TlCu2InCl6 in R-3 by DFT (PBEsol) (remark: doubtful) -> directional harmonic mean hole mass ⟨1/mh*⟩⁻¹ 4.163 m_0
Ta5AgIn4 in P4/mmm, lattice fixed to that of Hf5AgIn4 by DFT (PBEsol) -> calculated energy gap 0.00 eV
MnCu2Ga in F-43m by r²SCAN-L -> formation energy per atom -0.07 eV atom⁻¹
post-perovskite iron sesquioxide in Cmcm, (001) in-plane biaxial strain of -2.4%, no out-of-plane cell relaxation by DFT (PBEsol) -> net spin moment 1.18 μB/atom [lab value: unstrained Fe2O3 (γ): saturation moment per atom 0.472 μB (4.2 K)]
PtAuPb2 in P-3m1 by DFT-LDA -> volume 23.1 Å3/atom
Zn2SnHfO6 in R3 by r2SCAN meta-GGA -> theoretical density 7.632 g/cm^3, nearest-neighbor distance averaged over all atoms 2.002 angstrom, lattice parameter a 5.275 angstrom, cell parameter along the c axis 14.19 angstrom, mean distance d_avg of the 6 nearest atoms from the Hf site 2.081 angstrom
LaZrC2 in R-3m by SevenNet-l3i5 (machine-learned potential) (remark: without LO-TO splitting) -> highest optical phonon frequency at Γ 537 cm^-1
MgGeTeO6 in P312, lattice fixed to that of CdGeTeO6 by SevenNet-l3i5 (machine-learned potential) -> polycrystalline shear modulus in the Voigt-Reuss-Hill approximation 37.19 GPa, isotropic Young's modulus in the Voigt–Reuss–Hill (VRH) scheme 94.97 GPa, second-order elastic constant C11 208.3 GPa, second-order elastic constant C12 81.34 GPa, second-order elastic constant C13 11.27 GPa, second-order elastic constant C33 93.33 GPa
Ni2SnCuIn2 in P-6m2 by HSE06 hybrid DFT -> lowest Γ-point phonon frequency excluding acoustic modes (imaginary reported as negative) -92.97 cm^-1
Mg3S2Se in R3m by r²SCAN+SOC -> volume 23.8 Å3/atom
InGa4N5 in Cm, pressurized to 3 GPa by r2SCAN meta-GGA -> volume 12.0 Å3/atom
Al5AsSe4 in Immm by DFT (PBEsol) -> volume 19.2 Å3/atom
ZrMnIr in Imma by MS-PBEl -> net spin moment 0.00 μB/atom
CaSn2S3 in P-3m1, pressurized to 4.5 GPa by PET-MAD-S 1.6 (machine-learned potential) -> volume 22.9 Å3/atom
Sc3Hf2TiIr6 in Cmmm by r²SCAN+SOC -> calculated energy gap 0.00 eV
NiAu2 in Cmmm, Amm2 configuration by DFT (PBEsol) (remark: doubtful: it relaxed to a cell whose proportions differ from the given one's by over 8%) -> volume 14.8 Å3/atom